compound; system; theory; remark; a_iso(⁹¹Zr) [MHz]
monoclinic ZrO2; vacancy–La complex (Va_O–La_Zr), charge 0, spin 1/2, on the O site with 3 Zr at a mean 2.09 Å, about C1 symmetry, nucleus: Zr with 6 O at 2.03 to 2.28 Å, with the most spin; DFT-HSE06; "hardly checked against measurements for such a metal; much of the isotropic part may be the PAW potential's error; the isotropic part is numerically unsure by about 3 MHz; the orbital term is left out, and may be large; the isotropic part lacks core polarization"; -53.6